Simulation summary

Rh$_5$Ni$_4$ (space group #139) was studied in PBEsol, where its density of states within about 0.2 eV of the Fermi energy equals 1.755 states/eV per atom, its DOS spin polarization near E$_F$ equals 0.09 %, its arithmetic mean of the Voigt and Reuss shear moduli equals 118.3 GPa, its Young's modulus (Voigt–Reuss–Hill average) equals 306.8 GPa, its stiffness matrix element C11 equals 432.2 GPa and its stiffness matrix element C12 equals 136.7 GPa.
Within r2SCAN, the (001) surface of Zr2VMnGe2 (space group P-4m2) (21.2 Å film) (remark: doubtful) is found to have a density of states within about 0.2 eV of the Fermi energy of 0.547 states/eV per atom, a DOS spin polarization near E$_F$ of 17.80 % and a max. atomic spin moment m$_s$ of 2.986 μB.
Within LDA, SmTiGe (space group #139) is found to have a density of states within about 0.2 eV of the Fermi energy of 4.477 states/eV per atom, a DOS spin polarization near E$_F$ of 78.54 % and a max. atomic spin moment m$_s$ of 5.625 μB.
The (100) surface of YRu2CP (space group Cmcm) (3.7 Å film) was studied in r2SCAN+SOC, where its density of states within about 0.2 eV of the Fermi energy equals 0.445 states/eV per atom.
A two-dimensional structure of HfTaS₃Se (space group Pm) (1 ML) was studied in rVV10 (remark: doubtful), where its density of states within about 0.2 eV of the Fermi energy equals 0.405 states/eV per atom.
Within HISS, the (10-10) surface of Zr6AlAs2 (space group P-62m) (6.3 Å film) is found to have a density of states within about 0.2 eV of the Fermi energy of 0.794 states/eV per atom.
A (110)-oriented slab of GdCu$_2$In (ca. 9 Å thick) was studied in PBEsol+SOC, where its density of states within about 0.2 eV of the Fermi energy equals 0.870 states/eV per atom, its max. atomic spin moment m$_s$ equals 6.779 μB and its maximum absolute site-resolved orbital moment m$_{orb}$ equals 0.164 μB.
a ZrNbNiP(010) slab (space group #11) (5.3 Å thin film) was studied in TM, where its density of states within about 0.2 eV of the Fermi energy equals 0.989 states/eV per atom.